First-principles data

At the r2SCAN+rVV10 shifted to the HSE06 gap level, trigonal SiTe3Y (space group P-31m) shows a refractive index at 589 nm (across c) of 3.56 and a refractive index at 589 nm (along c) of 3.06. According to DFT-r2SCAN, Bi2CrO6 (space group P42/mnm) has a nearest neighbours (Cr–O) of 1.97 Å and a nearest neighbours (Bi–O) of 2.17 Å. At the DFT-r2SCAN level, Ca3In4Sn (space group Cmcm) shows a states at the Fermi level per eV per atom of its element (Ca 3d) of 0.36, a states at the Fermi level per eV per atom of its element (In 5s) of 0.075, a states at the Fermi level per eV per atom of its element (In 5p) of 0.24, a states at the Fermi level per eV per atom of its element (Sn 5s) of 0.024 and a states at the Fermi level per eV per atom of its element (Sn 5p) of 0.25. At the r2SCAN+rVV10 level, K3CeNp2Te6 (space group C2/m) shows an effective density of valence states at 300 K of 2.3e+20 per cm³, a distance to the next valence band of its spin of 0.00 eV and a distance to the valence top of the other spin of 0.91 eV.